At the r2SCAN ΔSCF level, a Ga atom (neighbours O at 1.82, 1.88 and 1.89 Å; H at 1.54 Å; nearest metal Ga at 2.89 Å; 1.54 Å from the defect) at interstitial H (charge -1; as H on metal; nearest metals Ga at 1.5 Å, Ga at 2.5 Å, Ga at 2.8 Å, Ga at 3.0 Å and Ga at 3.2 Å) in Ga2O3 in the amorphous phase (remark: not checked against measurements; a learned potential made the glass; usually not the lowest form at this charge; includes a lasting rearrangement of the glass; without the cell's charged background, about 0.2 eV higher per unit of positive charge) shows a Ga 2p core-level binding energy shift relative to the Ga average in the defect-free film of -0.40 eV.
According to LAK ΔSCF on r2SCAN geometries, a Ga atom (neighbours O at 1.82, 1.86 and 1.87 Å; H at 1.59 Å; nearest metal Zn at 3.11 Å; 1.59 Å from the defect) at interstitial H (charge -1; as H on metal; nearest metals Ga at 1.6 Å, Zn at 1.8 Å, Ga at 2.8 Å, Ga at 2.9 Å and In at 3.1 Å) in amorphous multicomponent oxide with In, Ga and Zn cations in a mole ratio of 1:4:1 (remark: not checked against measurements; a learned potential made the glass; usually not the lowest form at this charge; includes a lasting rearrangement of the glass; without the cell's charged background, about 0.2 eV higher per unit of positive charge) has a Ga 2p core-level binding energy shift relative to the Ga average in the defect-free film of -0.47 eV.
According to LAK ΔSCF on r2SCAN geometries, a metal with a share of the trapped electrons at interstitial H (charge -1; with two electrons trapped on metals) in amorphous multicomponent oxide with In, Ga and Zn cations in a mole ratio of 1:1:2 (remark: not checked against measurements; a learned potential made the glass; without the cell's charged background, about 0.2 eV higher per unit of positive charge; some sites may ionize in a larger cell; some sites aren't minima in HSE06; most sites include a lasting rearrangement of the glass; most sites are probably less stable than at charge +1) has a Ga 2p ⟨ΔEb⟩ over 8 Ga sites (zero at the mean Ga binding energy of the film without defects) of -0.62 eV, a minimum Ga 2p core-level binding-energy shift over 8 Ga sites (relative to the Ga mean in the defect-free film) of -0.75 eV and a XPS binding-energy shift of Ga 2p from the gallium average in the defect-free film (highest value among 8 sites where the probed atom is Ga) of -0.54 eV.
According to LAK ΔSCF on r2SCAN geometries, a Ga atom (with a share of the trapped electrons; neighbours O at 1.82, 1.86, 1.92 and 1.94 Å; nearest metal In at 3.01 Å; 1.99 Å from the defect) at an O vacancy (charge 0; the missing O was bonded to 1 In and 2 Ga; nearest metals Ga at 1.7 Å, Ga at 2.0 Å, In at 2.4 Å, In at 2.9 Å and Ga at 3.7 Å) in amorphous In-Ga-O with In:Ga = 2:1 (remark: not checked against measurements; a learned potential made the glass; it may ionize in a larger cell) has a Ga 2p core-level binding energy shift relative to the Ga average in the defect-free film of -0.13 eV.
At the r2SCAN ΔSCF level, a Ga atom (neighbours O at 1.80, 1.83 and 1.91 Å; H at 1.68 Å; nearest metal Ga at 2.71 Å; 1.68 Å from the defect) at an O vacancy holding one H (charge +1; as H on metal; the missing O was bonded to 3 Ga; nearest metals Ga at 1.6 Å, Ga at 2.2 Å, Ga at 2.7 Å, Zn at 3.2 Å and Ga at 3.5 Å) in amorphous Ga-Zn-O with Ga:Zn = 2:1 (remark: not checked against measurements; a learned potential made the glass; without the cell's charged background, about 0.2 eV higher per unit of positive charge) shows a Ga 2p core-level binding energy shift relative to the Ga average in the defect-free film of 0.36 eV.